Simulation summary

1. Y2C(0001) (R-3m)/Cu(100) (Fm-3m) interface, coincidence cell 3: r2SCAN+rVV10 work of interfacial separation 2.83 J/m2, shortest interatomic distance across the interface 2.71 Å, Φ(Y2C) − Φ(Cu) -0.640 eV
2. antimony in copper: r2SCAN meta-GGA SFE change per unit solute content -8.07 mJ/m² per at.%, stacking fault energy of the pure metal 51.1 mJ/m², ΔV per solute atom 11.6 Å^3